Calculated properties

Calculations on the (110) surface of Sn5Te6 [C2/m, No. 12] (film thickness 18.6 Å) with LDA (remark: doubtful: it includes the strain energy of another functional's geometry) yield a surface energy of 0.3 J/m2. Calculations on the (10-10) surface of V2GaC MAX phase (film thickness 10.0 Å) with PBEsol yield a density of states within about 0.2 eV of the Fermi level of 0.783 states/eV per atom.